rVV10 run on 4Hc-TaSe2 (space group P63mc), Te substituting for Se (site 2 of 4), 1 in 24 finished: substitution energy = 0.79 eV
SevenNet-0 (machine-learned potential) run on Ba3Pd2Zn4 (space group C2/m), Li substituting for Zn (next to 1 Pd and 2 Zn), 1 in 12 finished: substitution energy = 0.41 eV
optPBE-vdW run on Y3PdAg2 (space group P-3m1), Li substituting for Pd, 1 in 6 (remark: doubtful: it includes the strain energy of another functional's geometry) finished: substitution energy = 1.82 eV
PET-MAD-S 1.6 (machine-learned potential) run on TaBiBa2O6 (space group C2/m), As at the Bi position (AsBi), substituted fraction x = 1/4 finished: substitution energy = -0.06 eV
DFT-PBEsol run on In2Ti5N3 (space group R-3m), Pb at the In position (PbIn), substituted fraction x = 1/8 finished: substitution energy = 0.71 eV
hybrid DFT (HSE06) run on Ti5Ge3 (space group P63/mcm), Pb at the Ge position (PbGe), substituted fraction x = 1/12 finished: substitution energy = 2.24 eV
hybrid DFT (HSE06) run on chalcopyrite silver gallium selenide (space group I-42d), Al at the Ga position (AlGa), substituted fraction x = 1/10 (remark: doubtful: it includes the strain energy of another functional's geometry) finished: substitution energy = -0.76 eV
DFT-PBEsol run on MgLi2GeTe4 (space group I-4), Sb at the Te position (SbTe), substituted fraction x = 1/16 finished: substitution energy = 1.66 eV